Calculated properties

## fcc iridium (No. 225), Au_Ir-V_Ir, minimum-energy geometry along the jump path
PBEsol results
remark: this method missed its lab check
defect relaxation volume: -2.6 Å3